Computed values

compound, symmetry, theory, remark, result
Au2MnSn6, "Immm, #71", r2SCAN, -, net magnetic moment μ 0.4 μB/atom
Ca2Mn9O13, "P-1, #2", r²SCAN+U, -, stiffness matrix element C11 225 GPa; stiffness matrix element C12 88.4 GPa; stiffness matrix element C13 84.6 GPa; stiffness matrix element C22 240 GPa; stiffness matrix element C23 104 GPa; stiffness matrix element C33 187 GPa
C3Ga2N3Ti8, "P-3m1, #164", r2SCAN, -, average QTAIM atomic volume of Ti 8.7 Å³; average QTAIM atomic volume of Ga 21.5 Å³; average QTAIM atomic volume of C 12.5 Å³; average QTAIM atomic volume of N 11.5 Å³
In2S3Si, "P-1, #2", r²SCAN+rVV10, -, hole mass mh at 13° off the b-axis 0.30 mₑ; valence-band hole effective mass at an angle of 28° to the reciprocal axis c* 0.42 mₑ; valence-band hole effective mass at an angle of 38° to the reciprocal axis a* 2.4 mₑ
MgTiZr3, "C2/m, #12", r2SCAN, -, mean atomic volume 22 Å³/atom
LiPd6Pt, "Fm-3m, #225", r2SCAN, -, real permittivity ε′ at 633 nm -16; imaginary part of the relative permittivity at 633 nm 12
Ga4Ti3, "I4/mmm, #139", r2SCAN, "metallic, and in good metals electrons carry most of the heat", "bulk-to-shear modulus ratio 1.72; longitudinal sound velocity 5.84 km/s; S-wave velocity VS 3.34 km/s; Debye velocity 3.71 km/s; Debye characteristic temperature 438 K; κph,min 1.1 W/mK"
Ge3La2Ni4Sn, "P-4m2, #115", r2SCAN, -, N(EF) 0.65 per eV per atom
Sc2Ga2Al3, C2/m, r2SCAN, -, plasma energy ħω_p 4.15 eV; RMS Fermi velocity 5.12 ×10⁵ m/s; resistivity–mean free path product (ρλ) 15.5 ×10⁻¹⁶ Ω m²; min. plasma freq. 3.45 eV; ħω_p (max) 4.55 eV; resistivity scaling figure of merit ρλ for the best axis 12.9 ×10⁻¹⁶ Ω m²
Ir2Mg3Sr4, "C2/m, #12", r2SCAN, -, imaginary part of the interband dielectric function at 3 eV 7.6; imaginary part of the interband dielectric function at 5 eV 3.1
lithium calcium germanate (Li2CaGeO4), "I-42m, #121", r2SCAN, -, stiffness matrix element C11 224 GPa; stiffness matrix element C12 51.5 GPa; stiffness matrix element C13 66.8 GPa; stiffness matrix element C33 92.1 GPa; stiffness matrix element C44 59.2 GPa; stiffness matrix element C66 41.8 GPa
IrGaAl4, I41/amd, r2SCAN, -, hyperbolic bandwidth 0.00 eV; mean imaginary part of the interband dielectric function from 800 to 2500 nm 30
MnCr2GeS6, R3, r2SCAN, -, electron DOS effective mass 1.6 mₑ; Nc at room temperature 5e+19 cm⁻³; energy of the next same-spin conduction band above the lowest conduction band 0.28 eV; energy offset to the CBM of the other spin channel 0.07 eV; effective mass (holes) 1.4 mₑ; valence-band density-of-states effective mass 1.6 mₑ
GeIr2Sr2, "C2/c, #15", r2SCAN, -, reflectance at a wavelength of 450 nm 43 %; reflectance at a wavelength of 550 nm 45 %; reflectance at a wavelength of 633 nm 43 %; reflectance at a wavelength of 650 nm 43 %
FrPbAs, R3m, r²SCAN+rVV10, -, mean atomic volume 38 Å³/atom
La2Pd2Rh, "Amm2, #38", r2SCAN, -, "lightness (L*) 74; colour parameter a* 1; CIE b* -2; CIE 1976 a,b chroma 2"
Ba5OSb3, "I4/mcm, #140", r²SCAN+rVV10, -, electron DOS effective mass 4.9 mₑ; Nc at room temperature 2.7e+20 cm⁻³; energy of the next same-spin conduction band above the lowest conduction band 0.00 eV; effective mass (holes) 1.2 mₑ; valence-band density-of-states effective mass 2.6 mₑ; valence band effective density of states Nv at room temperature 1.1e+20 cm⁻³
MgCl2·H2O, "Pnma, #62", r²SCAN+rVV10, -, "hole effective mass along [010] 1.6 mₑ; effective mass of holes in the a direction 9.9 mₑ; c-axis hole mass mh,c 13 mₑ"
N6Nb4Y, "Cmcm, #63", r2SCAN, -, shortest Nb–N bond length 1.99 Å; shortest Y–N bond length 2.37 Å
TaCr3Pt12, P4/mmm, r2SCAN, -, mean atomic volume 15 Å³/atom
Y3NbN4, Cmmm, r2SCAN, -, imaginary part of the interband dielectric function at 3 eV 3.9; imaginary part of the interband dielectric function at 5 eV 4.5
LaPd2BiAs, P4/nmm, r2SCAN, -, plasma energy ħω_p 3.75 eV; RMS Fermi velocity 6.35 ×10⁵ m/s; resistivity–mean free path product (ρλ) 22.8 ×10⁻¹⁶ Ω m²; min. plasma freq. 2.56 eV; ħω_p (max) 4.22 eV; resistivity scaling figure of merit ρλ for the best axis 17.8 ×10⁻¹⁶ Ω m²
Ir3RuSi4Zr2, "P-4m2, #115", r2SCAN, -, mean imaginary part of the interband dielectric function from 800 to 2500 nm 28
Cs2O8PbS2, "R-3m, #166", r²SCAN shifted to the HSE06 gap, -, direct absorption onset at α = 1 μm⁻¹ 5.98 eV; computed absorption threshold measured from the band-gap energy 0.11 eV; direct absorption onset at α = 10 μm⁻¹ 6.13 eV; α_dir(589 nm) 0.00 per μm; maximum theoretical PV efficiency for a 0.5-micrometer-thick absorber (direct absorption only) 0.0 %
Al2Ba2Mg, "C2/m, #12", r2SCAN, -, imaginary part of the interband dielectric function at 3 eV 9.3; imaginary part of the interband dielectric function at 5 eV 3.3
Pb3SbZr5, "P63/mcm, #193", r2SCAN, -, 5s-projected electron count per Sb site in the occupied bands 1.5; normalized first moment of the occupied Sb 5s projected density of states about EF -10.52 eV; 5p-projected electron count per Sb site in the occupied bands 3.5; normalized first moment of the occupied Sb 5p projected density of states about EF -3.91 eV
LaNi2RuB, P4/mmm, r2SCAN, -, unscreened Drude plasma energy 3.20 eV; lowest of the three principal unscreened plasma energies 2.46 eV; lowest plasmon energy ħω_pl 6.84 eV; solar absorptance of an opaque sample 46 %; visible light transmittance of a 10 nm film 17 %; hyperbolic bandwidth 0.00 eV
Eu2GeSe4, "P21, #4", r²SCAN+rVV10, -, mh* (7° from c) 47 mₑ
K2Cd3Te4, Pnma, r²SCAN+rVV10, -, mean atomic volume 35 Å³/atom
BaGa2Te4, "Cccm, #66", r²SCAN+rVV10, -, "bulk-to-shear modulus ratio 1.65; longitudinal sound velocity 2.93 km/s; S-wave velocity VS 1.70 km/s; Debye velocity 1.88 km/s; Debye characteristic temperature 172 K; κph,min 0.33 W/mK"
SrLa8Co2, C2/m, r2SCAN, -, main component Vzz of the EFG tensor at Sr 6.93 ×10²¹ V/m²; asymmetry parameter of the electric field gradient at Sr 0.09; magnitude of the Sr quadrupole coupling constant 51.1 MHz; highest-frequency Sr NQR line 8.51 MHz; main component Vzz of the EFG tensor at Co 10.4 ×10²¹ V/m²; asymmetry parameter of the electric field gradient at Co 0.01
ClF6ReTl3, "P4/mbm, #127", r2SCAN, -, enthalpy of formation -2.0 eV/atom